triclinic V₃In₁₂PtO₂₈ in P1 was studied in r2SCAN meta-GGA, where its ΔEf equals -1.85 eV per atom.
Within r2SCAN meta-GGA, monoclinic Hf₂Sc₃N₄ in C2/m is found to have a ΔEf of -1.88 eV per atom.
Within r2SCAN meta-GGA, rhombohedral AgPd₄ in R3̄m is found to have a ΔEf of -0.02 eV per atom.
Within r2SCAN+U, triclinic W₈ZrSc₇Sr₁₆O₄₈ in P1 is found to have a ΔEf of -3.18 eV per atom.